DFT results

1. orthorhombic IrHoSi (space group Pnma, no. 62), neutral vacancy on the holmium sublattice: r2SCAN (remark: 4f moments left out) vacancy-induced change in total magnetic moment 0.00 μ_B